Computed values

compound	space group	theory	result
orthorhombic SrTa8O14	No. 55	DFT (r2SCAN)	density 10.34 g/cm³; energy above competing phases -19 meV/atom; cohesive energy 7.41 eV/atom
tetragonal Cu2CdO4	No. 88	DFT (r2SCAN)	density 6.76 g/cm³; energy above competing phases -65 meV/atom; cohesive energy 3.76 eV/atom
Co23B6	Fm-3m	DFT (r2SCAN)	density 8.45 g/cm³; energy above competing phases 34 meV/atom; cohesive energy 5.11 eV/atom; states at Fermi level 0.78 per eV per atom
monoclinic Ag2CdSiSe2S2	No. 7	DFT (r2SCAN)	density 5.00 g/cm³; energy above competing phases 16 meV/atom; cohesive energy 3.32 eV/atom
orthorhombic As2SO6	No. 18	r²SCAN+D4	density 3.63 g/cm³; energy above competing phases -28 meV/atom
tetragonal La4Zn3Bi8	No. 121	DFT (r2SCAN)	density 9.04 g/cm³; energy above competing phases 23 meV/atom; cohesive energy 3.26 eV/atom; states at Fermi level 0.26 per eV per atom
orthorhombic CuSbTe	No. 31	DFT (r2SCAN)	density 7.17 g/cm³; energy above competing phases 93 meV/atom; cohesive energy 2.89 eV/atom; states at Fermi level 0.36 per eV per atom
monoclinic Be5Te3Se2	No. 5	DFT (r2SCAN)	density 4.76 g/cm³; energy above competing phases 27 meV/atom; cohesive energy 3.71 eV/atom
tetragonal Sc2TiPt3	No. 123	DFT (r2SCAN)	density 11.67 g/cm³; energy above competing phases 77 meV/atom; cohesive energy 6.10 eV/atom; states at Fermi level 0.73 per eV per atom
monoclinic Ba5Bi2O2	No. 9	r²SCAN+rVV10	density 5.90 g/cm³; energy above competing phases 39 meV/atom; cohesive energy 4.37 eV/atom
rhombohedral Ta8Ir	No. 148	optB86b-vdW	density 17.45 g/cm³; energy above competing phases 20 meV/atom; states at Fermi level 0.82 per eV per atom
rhombohedral Y3InS6	No. 146	DFT (r2SCAN)	density 3.87 g/cm³; energy above competing phases 46 meV/atom; cohesive energy 5.20 eV/atom